Simulation summary

* 4H-carborundum (P6_3mc, no. 186), cobalt at an interstitial site, 4H polytype, charge +1, spin 1, about C3v symmetry, nucleus: C with 4 Si at 1.87 to 1.98 Å and 1 Co at 2.12 Å, 2.12 Å from the atom with the most spin, mean of 3 alike: r2SCAN on HSE06 geometries (remark: in a test radical the isotropic part was over 25% off the all-electron value) isotropic ¹³C hyperfine coupling a 12.4 MHz, axial ¹³C hyperfine coupling b (A∥ = a + 2b) 2.48 MHz